[HSE06 ΔSCF on r2SCAN geometries] low-density a-InGaZnO4 (ρ = 5.53 g/cm³), In atom (with a share of the trapped electrons; neighbours O at 2.16, 2.16, 2.20 and 2.25 Å; nearest metal Ga at 2.65 Å; 1.69 Å from the defect) at an O vacancy (charge 0; the missing O was bonded to 3 In and 1 Ga; nearest metals In at 1.7 Å, Ga at 1.8 Å, In at 2.4 Å, In at 2.6 Å and Zn at 3.3 Å) (remark: not checked against measurements; a learned potential made the glass): EB(In 3d) − ⟨EB(In 3d, defect-free film)⟩ = -0.51 eV